DFT results

Co13Sn3 (space group Pm-3m) by r2SCAN → volume 12.6 Å³ per atom